Computed values

Calculations on vtms adsorbed on Cu(111) (vtms: vinyltrimethylsilane, SiC5H12) with rev-vdW-DF2 (remark: this method missed its lab check on binding energies) yield a free energy of adsorption with harmonic vibrational contributions at 200 °C and 10 Pa of 0.71 eV, a free energy of adsorption with harmonic vibrational contributions at 300 °C and 10 Pa of 0.98 eV and a free energy of adsorption with harmonic vibrational contributions at 400 °C and 10 Pa of 1.24 eV.
Calculations on an O vacancy (charge +1; the missing O was bonded to 2 In and 1 Ga; nearest metals Ga at 1.9 Å, In at 2.1 Å, In at 2.4 Å, Ga at 3.0 Å and Ga at 3.4 Å) in non-crystalline In-Ga oxide of metal composition In:Ga = 1:2 with r2SCAN (remark: not checked against measurements; a learned potential made the glass; this form is never the stable one in HSE06) yield an overall ESR hyperfine broadening from In, Ga and H nuclei (standard deviation σ) of 204.3 mT, a standard deviation σ of the entire In, Ga and H hyperfine pattern in ESR after removing the nucleus with the largest contribution of 41.4 mT and a spin-density participation ratio normalised to a cell of about 180 atoms of 0.052.
Calculations on the gas-phase dissociative electron attachment e⁻ + MgMe(OH) → Mg(OH)⁻ + CH3 with ωB97M-V//ωB97X-D3(BJ) (remark: not checked against measurements) yield a thermochemical threshold Eth(0 K) of 1.66 eV.
With DD-RSH-CAM, we obtain for Zr on La's site in hexagonal La2O3 in P-3m1 (remark: this charge state isn't settled) a r_min(Zr–O), charge state q = +1 of 2.02 angstrom, an off-centre displacement of the Zr atom at charge +1 of 0.25 angstrom, a r_min(Zr–O), charge state q = -1 of 2.04 angstrom and an off-centre displacement of the Zr atom at charge -1 of 0.52 angstrom.
With r2SCAN, we obtain for interstitial O paired with Co substituting for Al in aluminium in Fm-3m (periodic simulation cell of 108 sites) a Co–O distance in the lowest-energy configuration found of 3.37 angstrom.
With RPBE + dilute-defect thermodynamics, we obtain for niobium disilicide in P6_222 (0.2 atomic percent excess niobium) (remark: the same calculation in r2SCAN missed its lab check on diffusion in compounds) a Q_eff (Si vacancy, ∥ c, 300 °C), formation plus migration of 1.97 eV, an Arrhenius activation energy of Dc for the Nb antisite-vacancy pair at 300 °C, including defect formation and migration of 1.59 eV, an apparent activation energy for diffusion parallel to c by the Nb interstitial mechanism at 300 °C, formation and migration energies combined of 4.54 eV and an apparent activation energy for diffusion parallel to c by the Si interstitial mechanism at 300 °C, formation and migration energies combined of 4.70 eV.
Calculations on an O atom (bonded to 2 Ga and 1 Zn; 2.87 Å from the defect) at an O vacancy holding one H (charge +1; as H on metal; the missing O was bonded to 2 Ga and 1 Zn; nearest metals Ga at 1.8 Å, Ga at 2.1 Å, Ga at 3.2 Å, Zn at 3.4 Å and Zn at 3.4 Å) in amorphous In-Ga-Zn-O (In:Ga:Zn = 1:1:2) with r2SCAN (remark: such values missed their lab check; a learned potential made the glass; includes a lasting rearrangement of the glass) yield a NQCC C_Q for ¹⁷O of -4.57 MHz and an electric field gradient asymmetry parameter of 0.36.
Calculations on rutile TiO2 with 1 Sc for Ti and 1 interstitial H in 16 formula units (lowest arrangement found, stress-free, space group P1, the ideal rutile cell's axes a ≤ b) with LDA (remark: not checked against measurements; the rutile cell can't hold a distortion that may lower it; functionals disagree on how polar it is; the cell is polar, so this may be a frozen ferroelectric's response; undoped rutile TiO2 comes out much too soft; includes local shifts around the defects) yield an ionic polarisation using formal charges of 3.8 μC/cm2.
Calculations on an O atom (bonded to 3 In and 1 Ga; 2.82 Å from the defect) at an O vacancy holding two H (charge +2; as one H on metal and a hydroxyl; the missing O was bonded to 2 In, 1 Ga and 1 Zn; nearest metals In at 2.0 Å, In at 2.2 Å, Ga at 2.2 Å, Zn at 2.9 Å and Ga at 3.4 Å) in amorphous In-Ga-Zn oxide (In:Ga:Zn = 3:1:2) with r2SCAN (remark: not checked against measurements; a learned potential made the glass; without the cell's charged background, about 0.2 eV higher per unit of positive charge; with the core hole its sign may differ) yield an initial-state ΔBE(O 1s) vs. the O mean in the defect-free film of 0.24 eV and an O 1s binding energy shift in the initial-state approximation, relative to the same atom without the defect of -0.01 eV.
With r2SCAN, we obtain for an unsupported 1.1-nm-thick nanosheet with (100) faces, made of cobalt monosilicide in P2_13 (20 atomic layers, both surfaces ending in Co/Si, truncated 0.87 Å above the next Co/Si layer, ordered top-side O adsorbate layer, 5.2 × 10¹⁴ atoms/cm²) (remark: magnetic here, unlike the bulk, perhaps spuriously) an adsorption height of O relative to the highest film atom of 1.01 angstrom, a d_min(O_ads–Si) of 1.72 angstrom and a d_min(O_ads–Co) of 1.97 angstrom.
Calculations on an O atom (neighbours Zn at 1.91 Å (which has 3 O), Zn at 1.97 Å (4 O), Zn at 2.03 Å (4 O), Zn at 2.07 Å (4 O); 2.57 Å from the defect) at an O vacancy holding one H (charge -1; as H on metal; the missing O was bonded to 1 In, 1 Ga and 2 Zn; nearest metals Zn at 2.0 Å, In at 2.1 Å, Zn at 2.3 Å, Ga at 2.4 Å and Zn at 2.9 Å) in amorphous In-Ga-Zn-O (In:Ga:Zn = 5:1:6) with HSE06 on r2SCAN geometries (remark: such values missed their lab check; a learned potential made the glass; it may ionize in a larger cell; metals trap two of the electrons, and in HSE06 such forms are almost never as stable as charge +1; the sign means little, as η is near 1) yield a NQCC C_Q for ¹⁷O of 1.63 MHz and an electric field gradient asymmetry parameter of 0.98.
With RPBE + defect scattering theory, we obtain for O substituting for Si in an off-center position in scandium monosilicide in Cmcm (remark: not checked against measurements; another form has nearly the same energy) a direction-averaged residual resistivity per atomic percent in the dilute limit of 48.8 μΩ cm per at.%.
Calculations on an In atom (neighbours O at 2.09, 2.13, 2.15, 2.24, 2.26 and 2.31 Å; nearest metal In at 3.25 Å; 3.88 Å from the defect) at an O vacancy (charge +1; the missing O was bonded to 1 In, 1 Ga and 1 Zn; nearest metals Ga at 1.7 Å, Zn at 2.0 Å, In at 2.1 Å, In at 3.2 Å and Zn at 3.5 Å) in amorphous In-Ga-Zn-O (In:Ga:Zn = 2:3:1) with LAK on r2SCAN geometries (remark: not checked against measurements; a learned potential made the glass; the isotropic part lacks core polarization; this form is never the stable one in HSE06) yield an isotropic hyperfine constant A_iso of ¹¹⁵In of 49.4 MHz, a principal value of A(¹¹⁵In) with the smallest magnitude of 47.1 MHz, an intermediate-magnitude principal value of the ¹¹⁵In hyperfine tensor of 47.3 MHz and a ¹¹⁵In hyperfine interaction along the principal axis of strongest coupling of 53.7 MHz.
With CCSD(T)//ωB97X-D3(BJ), we obtain for the reaction HfCl(OH)3(g) + e⁻ → Hf(OH)3⁺(g) + Cl(g) + 2e⁻ (remark: not checked against measurements) a thermochemical threshold Eth(0 K) of 11.79 eV.
Calculations on the O⁻ + TiF⁺ ion-pair channel of gas-phase TiOF under electron impact with CCSD(T)//ωB97X-D3(BJ) (remark: not checked against measurements; some of this molecule's thresholds have a large triples correction) yield a thermochemical threshold Eth(0 K) of 12.56 eV.
With r2SCAN+rVV10, we obtain for α-cristobalite SiO2(101) with 4.9 Si-CH3 per nm² and adsorbed Si2Cl6 (molecularly adsorbed at 0.61 per nm²) an energy cost of deforming the surface to its adsorbed geometry of 0.01 eV, an adsorbate strain energy (distortion/interaction analysis) of 0.00 eV, an interaction energy between the deformed adsorbate and the deformed surface of -0.40 eV and a nonlocal correlation contribution to the adsorption energy (dispersion) of -0.32 eV.